Crystal	Symmetry	Method	Result
Ba₂ZnN₂	I4/mmm	r2SCAN	theoretical band-gap energy 0.73 eV
Na₅Cr₂Nb₃O₁₀	R3m	r2SCAN	volume per atom 10.7 Å³/atom
GdPdAuIn	P4/nmm	r2SCAN	shear modulus G 15 GPa; E-modulus 44 GPa
NaLaTe₂	P-3m1	r2SCAN	density 4.88 g cm⁻³; cohesive energy (E_coh) 4.02 eV per atom